Crystal, Space group, Case, Method, Remark, Calculated band gap [eV], measured
MoWSSe3, "P3m1, #156", "-2.25% biaxial strain in the (0001) plane, other dimensions held", PBE, -, 0.7, -
Na2Cu4S3, C2/m, -2.4% biaxial strain in the (010) plane, r²SCAN, -, 0.3, -
ZnSnSeTe, -, 2D sheet, rev-vdW-DF2, -, 0.0, -
AlGaBAs3, "P3m1, #156", "+1.6% biaxial strain in the (0001) plane, other dimensions held", WC, doubtful: the gap is so narrow that the bands may be crossed or inverted, 0.0, -
lutetium niobate (LuNbO4), "Cmmm, #65", -, HSE06@PBE, -, 4.3, -
GeSi4C4Sn, "P3m1, #156", "+1.5% biaxial strain in the (0001) plane, other dimensions held", LDA, -, 0.0, -
LuBe2N2Cl, "P-6m2, #187", -, HSE06@PBE, -, 2.2, -
Ru3MoV2Si3, "Amm2, #38", -, PBEsol, -, 0.0, -
AlSbP2F2, P2/m, -, PBEsol, -, 0.0, -
ordered K1.5Li0.5O, "Pn-3m, #224", at 16 GPa, rSCAN, -, 2.7, -
GaBAs2, "R3m, #160", -, TASK, -, 0.8, -
CrMoSr2O6, "P4/mmm, #123", -1% biaxial strain in the (001) plane, PBE, not the ground state, 0.0, -
NbMo2PtS8, P-6m2, -, LDA, -, 0.0, -
Al5AuW2, "P4/mmm, #123", at 5 GPa, LDA, -, 0.0, -
α-boron, "R-3m, #166", -2.4% biaxial strain in the (10-10) plane, GW (G0W0 from PBE), -, 1.8, unstrained B (phase not stated): band gap 1.5 eV (0 K)
ordered SiAs0.5P0.5, -, 2D sheet, HSE06@PBE, -, 2.5, -
tantalum pentoxide (Ta2O5), "Pmmn, #59", -, HSE06@PBE, -, 4.1, Ta2O5 (phase not stated): band gap 3.85 eV (crystalline)
ZnCaRb2F6, "P4/mmm, #123", on the lattice of K2CaZnF6, HSE06@PBE, -, 7.3, -
SnPbSeTe, "R3m, #160", -1.2% biaxial strain in the (0001) plane, PBEsol, -, 0.0, -
ordered AlAs0.5Sb0.5, "R3m, #160", -, PBE0, -, 1.8, -
ordered Zn0.25Cd0.75Se, "I-42m, #121", -1.6% uniaxial strain along [110], PBE+D3(BJ), -, 0.7, -
rock salt sodium bromide, -, "+3% uniaxial strain along [001], other dimensions held", PBE0@PBE, -, 5.9, unstrained NaBr (Fm-3m): band gap 7.7 eV (single crystal)
Zn3Hg3Pb2S8, "P3m1, #156", -, HSE06@PBE, -, 0.9, -
ordered Si0.1Ge0.9, "R3m, #160", -, GFN1-xTB (tight binding), doubtful: the gap is so narrow that the bands may be crossed or inverted, 0.1, -